When a Mo atom (in Cl4Mo; bonded to 4 Cl, and to 3 Cu of the surface) of the adsorbed product of the step MoCl5 → MoCl4* + Cl* on bare Cu(111) surface (coverage 1.14 × 10¹⁴ cm⁻²) is calculated with r²SCAN+rVV10 (remark: the product may have lower forms), the shortest bond length Mo-Cl is 2.43 Å, the longest bond length Mo-Cl is 2.47 Å, the shortest bond length Mo-Cu (to the surface) is 2.45 Å, the longest bond length Mo-Cu (to the surface) is 2.94 Å and the height above the adsorbate-free surface's top heavy atom is 2.2 Å.
We ran r²SCAN+rVV10 on a Mo atom (bonded to 5 Cl, and to N of the surface) of intact adsorbed MoCl5 on bare TiN(100) (coverage 0.86 per nm²) (remark: may be in another magnetic state) and found that its shortest bond length Mo-Cl is 2.34 Å, its longest bond length Mo-Cl is 2.45 Å, its bond length Mo-N (to the surface) is 2.24 Å and its height above the adsorbate-free surface's top heavy atom is 2.3 Å.
When a Mo atom (in Cl4Mo; bonded to 4 Cl, and to 3 Ru of the surface) of reacted MoCl5 (split into Cl4Mo (on Ru) and Cl (on Ru)) on O-precovered Ru(0001) (0.25 ML, hcp sites, 2×2) (coverage 0.99 × 10¹⁴ cm⁻²) is calculated with r²SCAN+rVV10 (remark: other products may be lower), the shortest bond length Mo-Cl is 2.31 Å, the longest bond length Mo-Cl is 2.43 Å, the bond length Mo-Ru (to the surface) is 2.66 Å and the height above the adsorbate-free surface's top heavy atom is 1.0 Å.
When a Mo atom (in Cl4Mo; bonded to 4 Cl, and to 2 O of the surface) of the adsorbed product of the step O-H* + MoCl5 → O-MoCl4* + HCl on HfO2(-111) (monoclinic, hydroxylated, 2.3 terminal OH nm⁻² + 2.3 bridging OH nm⁻²) (coverage 0.76 × 10¹⁴ cm⁻²) is calculated with r²SCAN+rVV10 (remark: the product may have lower forms), the shortest bond length Mo-Cl is 2.29 Å, the longest bond length Mo-Cl is 2.61 Å, the shortest bond length Mo-O (to the surface) is 1.68 Å, the longest bond length Mo-O (to the surface) is 2.08 Å and the height above the adsorbate-free surface's top heavy atom is 1.0 Å.